cubic indium oxide, point defect Pd_In, charge +1, on the In site with 6 O at 2.18 Å, atom: In with 6 O at 2.11 to 2.22 Å, 3.8 Å from the defect
functional: PBEsol ΔSCF on r2SCAN geometries
remark: such values missed their lab check, which had only other elements
ΔEB(In 3d) relative to the same site in the perfect lattice: 0.33 eV
In 3d XPS chemical shift vs. the mean of all indium sites in the defect-free crystal: 0.34 eV

amorphous multicomponent oxide with In, Ga and Zn cations in a mole ratio of 1:2:1, 18 In atoms, defect-free quenched configuration #1
functional: r²SCAN
remark: such values missed their lab check, which had only other elements; a learned potential made the glass
site-averaged absolute value of C_Q for ¹¹⁵In (all In sites): 195 MHz
mean absolute ¹¹⁵In C_Q of the 10 InO5 sites: 216 MHz
mean absolute ¹¹⁵In C_Q of the 8 InO6 sites: 168 MHz

bare Mo(110), reaction MoCl5 → MoCl4* + Cl* at a full inhibitor layer of C6H6 (bound by C6H6 → C6H5* + ½ H2; 2.6 per nm²), less one molecule per cell,, 1.54 nm² cell
functional: rev-vdW-DF2//r2SCAN+rVV10
remark: not checked against measurements
reaction energy from the separated reactants to the adsorbed products: -5.83 eV

amorphous Al2O3 film surface with an areal OH density of 7.2/nm², reaction O-H* + Mo(NtBu)2(NMe2)2 → O-Mo(NtBu)2(NMe2)* + HNMe2 (Mo(NtBu)2(NMe2)2 = bis(tert-butylimido)bis(dimethylamido)molybdenum) at a full inhibitor layer of ethanol (bound by EtOH + OH* → C2H5O* + H2O; 5.4 per nm²), less one molecule per cell,, 1.11 nm² periodic slab, gas held at 10 Pa
functional: transition-state theory on rev-vdW-DF2//r2SCAN+rVV10
remark: not checked against measurements; crowded by its periodic images; from a constrained structure, not a true saddle; one patch of a glass that a learned potential made; the slab has a lower form; the top may be a constrained point on the way into the layer; with estimated vibrations
log10 k_fwd (k_fwd in s⁻¹, adsorbed reactant) at 250 °C: -13.5

aqueous conversion of [CoCl3(OH)(H2O)2]⁻ (octahedral, singlet) to [CoCl3(OH)]⁻ (tetrahedral, quintet), liquid water as the balancing species
functional: PBE0-D3(BJ)/SMD//B3LYP-D4 with no outer waters
remark: not checked against measurements; a closed shell was kept, though an open one is lower
ΔG°(25 °C): -88.5 kJ/mol

low quartz (silica), point defect Cu_Si, most favourable atomic arrangement for each defect charge
functional: HSE06
remark: not checked against measurements
relaxation volume in charge state -1 with the Fermi level at the valence band maximum: 7.8 Å3
defect relaxation volume in charge state -1 at EF = E_CBM: -9.0 Å3

anatase TiO2 with 2 Sc for Ti and 2 F for O in 8 formula units, lowest arrangement found, stress-free, space group C2/m, the ideal anatase cell's axes a ≤ b
functional: r2SCAN+rVV10
remark: this method missed its lab check
soft-mode wavenumber along a: 76 cm-1
wavenumber of the soft transverse optical phonon polarised along b: 152 cm-1
soft-mode frequency (E ∥ c): 149 cm-1
soft-mode fraction of the ionic dielectric constant along a: 0.13
soft-mode fraction of the ionic dielectric constant along b: 0.25
soft-mode fraction of the ionic dielectric constant along c: 0.18

the gas-phase dissociative electron attachment e⁻ + SnCl2(NEtMe) → SnCl2⁻ + NEtMe
functional: B2GP-PLYP-D3(BJ)//ωB97X-D3(BJ)
remark: not checked against measurements
thermodynamic threshold energy at 0 K: -0.50 eV